DFT results

r2SCAN+U run on AlVO₃ [#161] finished: bulk modulus B0 = 233 GPa